First-principles data

| Compound | Case | Functional | Remark | O 1s core-level shift (CLS) from the mean O binding energy in the pristine film [eV] |
|---|---|---|---|---|
| amorphous InGaZnO4 | O atom (neighbours Ga at 1.85 Å (which has 4 O), Zn at 1.89 Å (3 O), Zn at 1.98 Å (4 O); 3.93 Å from the defect) at an O vacancy (charge +2; the missing O was bonded to 2 Ga and 1 Zn; nearest metals Zn at 1.8 Å, Ga at 2.2 Å, Ga at 2.3 Å, Zn at 2.9 Å and Zn at 3.4 Å) | HSE06 ΔSCF on r²SCAN geometries | not checked against measurements; a learned potential made the glass; without the cell's charged background, about 0.2 eV higher per unit of positive charge | 0.40 |